HSE06 predicts that the Ga_Si–Ga_Si complex in Si (charge -1, spin 1/2, about D3d symmetry, nucleus: Si with 3 Si at 2.34 to 2.36 Å and 1 Ga at 2.38 Å, 2.38 Å from the atom with the most spin, mean of 6 alike) (remark: the isotropic part lacks core polarization) has an isotropic hyperfine interaction with the ²⁹Si nucleus of -5.52 MHz and an anisotropic ²⁹Si hyperfine constant b (A∥ = a + 2b) of -2.84 MHz.

HSE06 gives the C_N–H_i complex in β-Si3N4 (charge -1, spin 1/2, on the N site with 3 Si at a mean 1.74 Å, about Cs symmetry, nucleus: Si with 4 N at 1.71 to 1.73 Å, 3.11 Å from the atom with the most spin, mean of 2 alike) (remark: this charge is never the stable one; the isotropic part lacks core polarization) an isotropic hyperfine interaction with the ²⁹Si nucleus of -90.0 MHz and an anisotropic ²⁹Si hyperfine constant b (A∥ = a + 2b) of -3.96 MHz.

HSE06 gives the Si_C–V_C complex in 4H-SiC [P63mc, #186] (4H polytype, charge -1, spin 1/2, on the quasi-cubic site of C and the quasi-cubic site of C, about C1 symmetry, nucleus: Si with 4 C at 1.89 to 1.90 Å, 6.07 Å from the atom with the most spin) (remark: the isotropic part lacks core polarization) an isotropic hyperfine interaction with the ²⁹Si nucleus of -23.2 MHz and an anisotropic ²⁹Si hyperfine constant b (A∥ = a + 2b) of -2.95 MHz.

PBEsol on HSE06 geometries predicts that the point defect C_Si in quartz (SiO2) [P3221, #154] (charge +1, spin 1/2, about C1 symmetry, nucleus: Si with 4 O at 1.60 to 1.66 Å, 1.66 Å from the atom with the most spin) (remark: the isotropic part lacks core polarization) has an isotropic hyperfine interaction with the ²⁹Si nucleus of 38.4 MHz and an anisotropic ²⁹Si hyperfine constant b (A∥ = a + 2b) of -0.89 MHz.